First-principles data

Calculations on a free-standing (011) slab of polar orthorhombic (Pca21) Hf₀.₅Zr₀.₅O₂ with 8 cation layers (polar axis c, Hf and Zr in alternate planes, with 2 × (F⁻ added on the positive face and O replaced by F on the negative face) per 37 Å² cell, faces named by its polarization as cut) with r2SCAN+rVV10 (remark: not checked against measurements; the film left that phase as it relaxed, and what it became depends on the search) yield a layer-averaged cation Bader charge (cation layer 7, numbered from the positive face of the polarisation) of 2.67 e and a layer-averaged cation Bader charge (cation layer 8, numbered from the positive face of the polarisation) of 2.64 e.
Calculations on a free-standing (011) slab of polar orthorhombic (Pca21) ZrO₂ with 8 cation layers (clean slab at +1.5% equibiaxial strain, polar axis along [001], surfaces named for the initial (as-cut) polarization direction) with r2SCAN+rVV10 (remark: not checked against measurements; the film left that phase as it relaxed, and what it became depends on the search) yield a layer-averaged cation Bader charge (cation layer 7, numbered from the positive face of the polarisation) of 2.64 e and a layer-averaged cation Bader charge (cation layer 8, numbered from the positive face of the polarisation) of 2.62 e.